Simulation summary

Compound & System & Functional & Remark & Greatest force pulling the departing fragment back [eV/Å] & Height gained by the departing fragment at the maximum pull-back force [Å] \\
\hline
surface obtained by adding 7.3 O atoms per nm² to bare Al(111) & recoil ejection of AlO from the surface, kick along the outward normal to the group AlO as a whole with ligands that it shared with its neighbours, which has 8 Al-Al, 1 Al-O and 2 O-Al bonds to the surface and whose Al lies 0.70 Å below the highest atom, 0.83 nm² cell at 0 K, one trajectory after a recoil of 11.66 eV, the departing fragment being the kicked atoms with any ligands that hung on them, less any that have broken away & r2SCAN molecular dynamics & - & 3.63 & 1.43 \\
initially clean Si(100)-p(2×2) (asymmetric dimers) with 13.5 Br/nm² added & recoil ejection of SiBr3 from the surface, kick along the outward normal to the group SiBr3 as a whole, which has 1 Si-Si bond to the surface and whose Si lies 2.04 Å below the highest atom, 1.18 nm² cell at 0 K, one trajectory after a recoil of 2.562 eV, the departing fragment being the kicked atoms with any ligands that hung on them, less any that have broken away & r2SCAN molecular dynamics & - & 1.71 & 1.09 \\
monolayer of MoS$_2$ with S replaced by Cl at 8.6 per nm² & recoil ejection of MoCl from the surface, kick along the outward normal to the group MoCl as a whole with ligands that it shared with its neighbours, which has 3 Mo-S, 2 Mo-Cl and 2 Cl-Mo bonds to the surface and whose Mo lies 1.97 Å below the highest atom, 1.40 nm² cell at 0 K, one trajectory after a recoil of 12.84 eV, the departing fragment being the kicked atoms with any ligands that hung on them, less any that have broken away & r2SCAN molecular dynamics & - & 10.19 & 0.65 \\
reconstructed amorphous SiO$_2$ with F & recoil ejection of SiF from the surface, kick along the outward normal to the group SiF as a whole, which has 3 Si-O bonds to the surface and whose Si lies 1.22 Å below the highest atom, 1.45 nm² cell at 0 K, one trajectory after a recoil of 23.14 eV, the departing fragment being the kicked atoms with any ligands that hung on them, less any that have broken away & r2SCAN molecular dynamics & a learned potential made the glass & 10.74 & 1.09 \\